Calculated properties

Ti3Fe2Zn (P4/mmm), external pressure of 7.5 GPa | SevenNet-l3i5 (machine-learned potential) (remark: without LO-TO splitting) | maximum zone-center phonon frequency (no LO-TO splitting) 314 cm-1
disodium peroxide (NaO) (P42/mnm) | HSE06 | computed direct band gap 4.012 eV | median optical transition energy E_med 10.91 eV
magnesium selenide (MgSe) (P42/mnm), sheared by +1.12% between the [001] and [110] axes | HSE06 | computed band-gap energy 3.64 eV [expt.: unstrained MgSe (zinc blende, F-43m): band gap = 4.05 eV (300 K)]
ZrWV2 (Fm-3m) | PBEsol (remark: without LO-TO splitting) | maximum zone-center phonon frequency (no LO-TO splitting) 238 cm-1
Ba2CdS3 (Immm) | PBEsol (remark: without LO-TO splitting) | maximum zone-center phonon frequency (no LO-TO splitting) 246 cm-1
InBNP (P3m1), external pressure of 5 GPa | PBEsol | computed band-gap energy 0.00 eV
Hf2GeTiO8 (Cmm2), on the lattice of Hf2ZrTiO8 | PBEsol | computed direct band gap 1.949 eV
PbLaNaSeTe2 (Cmcm) | r²SCAN | formation energy from the elements -1.17 eV per atom
InAl4As2Sb3 (Cm), +2% uniaxial strain along [010], other dimensions held | r²SCAN | minimum optical phonon frequency ω_min at the Γ point (imaginary modes negative) 47.07 cm-1
alpha-Zr2N2S | revM06 | computed direct band gap 4.340 eV
Mg2Y (P6/mmm) | PBEsol | ρ_0λ averaged over transport directions 13.40 10⁻¹⁶ Ω m² | ab-plane ρ × λ 16.53 10⁻¹⁶ Ω m² | ρλ along the c-axis 9.715 10⁻¹⁶ Ω m² | VRH Poisson's ratio 0.251 | aggregate compressional wave velocity V_P 4.937 km s⁻¹ | transverse elastic wave velocity in the polycrystal 2.848 km s⁻¹
ZrTi (P-3m1), periodic 2/2 multilayer | optPBE-vdW | volume per atom 20.4 A^3/atom
β-platinic oxide, uniaxially strained by -4.5% along [001], zero transverse strain | PET-OMAD-S+D3(BJ) (machine-learned potential) | E_strain 31.17 meV atom⁻¹ | longitudinal stress in uniaxial tension (+) or compression (−) -22.05 GPa
In2AlGaTe4 (I-42m) | PBEsol | volume per atom 28.7 A^3/atom
Mo2Si2C (P63/mmc) | PBEsol+DMFT | largest persistent d-electron local moment in the paramagnet 0.068 μ_B | largest instantaneous d-shell moment m_inst 1.735 μ_B | quasiparticle mass enhancement 1.077
Ta2Rh2In (I4/mmm) | PET-OMAD-S (machine-learned potential) | Hill shear modulus 50.27 GPa | Young's modulus (Voigt–Reuss–Hill average) 137.1 GPa | C11 229.7 GPa | C12 168.1 GPa | C13 147.9 GPa | C33 168.9 GPa
HgZn3Se3Te (P3m1) | PBEsol | volume per atom 25.2 A^3/atom
SrPdZn3 (I4mm) | HSE06 | minimum optical phonon frequency ω_min at the Γ point (imaginary modes negative) 72.19 cm-1
Na2CuSiS2Se2 (Fmm2) | r²SCAN-L (remark: doubtful: it includes the strain energy of another functional's geometry) | formation energy from the elements -0.73 eV per atom
Ag2AuIn (P4/mmm) | PBEsol | ρ_0λ averaged over transport directions 9.203 10⁻¹⁶ Ω m² | ab-plane ρ × λ 8.761 10⁻¹⁶ Ω m² | ρλ along the c-axis 10.24 10⁻¹⁶ Ω m² | VRH Poisson's ratio 0.396
Ti5Pd (Cmmm) | PBEsol | formation energy from the elements -0.20 eV per atom
CuBi2VO6 (C2/m) | PET-OMat-S (machine-learned potential) (remark: without LO-TO splitting) | maximum zone-center phonon frequency (no LO-TO splitting) 655 cm-1
Zn6S2Te3Se (Cm) | r²SCAN | transverse elastic wave velocity in the polycrystal 2.326 km s⁻¹ | θ_D^el 266.2 K
germanium(IV) selenide (GeSe2) (Fdd2) | MACE-MPA-0 (machine-learned potential) (remark: without LO-TO splitting) | maximum zone-center phonon frequency (no LO-TO splitting) 287 cm-1
PbZn2SeTe2 (P3m1) | r²SCAN+rVV10 | calculated density 7.507 g cm⁻³ | mean NN distance 2.830 Å | unit cell dimension a 4.094 Å | unit-cell parameter c 10.24 Å | avg. 1NN shell distance (Zn site) 2.812 Å
Mg3Sn2ZnO6 (Pm) | HSE06 (remark: doubtful) | CBM effective mass 0.50 mₑ
LaYO2 (R-3m) | PBEsol+U | volume per atom 20.3 A^3/atom
HgZn3S2Se2 (Pm) | DD-PBE0+SOC | computed band-gap energy 1.75 eV
PbSiGe2 (C2/m), [010] axis strained uniaxially by +2% | AM05 | density of electronic states g(E) within roughly 0.2 eV on either side of the Fermi level 0.074 states/eV per atom
MgYPd2 (P4/mmm) | PET-OMat-S (machine-learned potential) | minimum optical phonon frequency ω_min at the Γ point (imaginary modes negative) 92.15 cm-1
OsPt5 (Cmmm) | r²SCAN | calculated density 21.42 g cm⁻³ | mean NN distance 2.743 Å | unit cell dimension a 3.896 Å | lattice constant b 11.88 Å | unit-cell parameter c 3.905 Å | mean bond length between the Os site and its 12 nearest neighbours 2.749 Å
CsCl-type MnPd, sheared by +1.8% between the [110] and [001] axes | PBEsol (remark: not the ground state) | minimum optical phonon frequency ω_min at the Γ point (imaginary modes negative) 202.1 cm-1